{"compound": "MnCoGe", "space_group": "#194", "system": "-2.25% uniaxial deformation along [11-20]", "method": "HSE06", "remark": "doubtful", "energy difference ΔE with respect to the unstrained lattice [meV/atom]": 4.081, "axial stress under uniaxial loading (tensile positive) [GPa]": -4.644}